DFT results

mBEEF run on CdPbSSe (R3m) finished: CBM effective mass = 0.75 m₀
HLE16 run on RbLi2InBr4Cl2 (P-1) finished: CBM effective mass = 2.00 m₀
TM run on NaLuRuH6 (F-43m) finished: CBM effective mass = 0.69 m₀
r2SCAN meta-GGA run on sodium hexafluorostannate (P-31m) finished: CBM effective mass = 0.66 m₀
r2SCAN meta-GGA run on CsNaO (P4/nmm) finished: CBM effective mass = 0.38 m₀
WC run on silver aluminum telluride (P42/m) finished: CBM effective mass = 1.10 m₀
GGA-PBEsol run on LaLuCN2O2 (P3m1) finished: CBM effective mass = 0.77 m₀
r2SCAN meta-GGA run on MgPb2SSe2 (P-3m1) finished: CBM effective mass = 0.27 m₀